r²SCAN predicts that Al4Cu9Ba (space group Ima2) has a volume of 14.9 Å^3/atom.
HSEsol predicts that rhombohedral double perovskite TaBiBa2O6 has a total magnetic moment per atom of 0.00 μB per atom.
r2SCAN+U+rVV10 predicts that CrOF (space group P-3) has an enthalpy of formation of -2.61 eV atom⁻¹.
r2SCAN+rVV10 gives a (010)-oriented surface of InZn2AsSe2 (space group Imm2) an ionization potential of 5.38 eV.
r²SCAN gives Cu4Ru2Ba2P5 (space group I4/mmm) a shear elastic modulus of 44 GPa and a modulus of elasticity in tension of 113 GPa.
r2SCAN+rVV10 predicts that Bi2Po (space group P2_1/m) has a volume of 39.1 Å^3/atom.
r²SCAN predicts that HfRhAs (space group P63mc) has a volume of 17.9 Å^3/atom.
r²SCAN gives a (101)-oriented surface of BiB2AsO6 (space group P1) a surface energy per unit area of 0.51 J/m^2.